{"formula": "double perovskite barium lutetium tantalate", "xc": "DFT-PBE", "average volume per atom [A^3/atom]": 15.1}
{"formula": "trigonal Zn2SeTe", "sg": "P3m1", "xc": "PET-OMat-S (machine-learned potential)", "average volume per atom [A^3/atom]": 26.6}
{"formula": "hexagonal Tl3Mg", "sg": "P63/mmc", "case": "-1.5% uniaxial strain along [11-20]", "xc": "DFT (LDA)", "average volume per atom [A^3/atom]": 25.2}
{"formula": "In2Ga5AlP8", "sg": "P3m1", "xc": "GFN1-xTB (tight binding)", "average volume per atom [A^3/atom]": 23.1}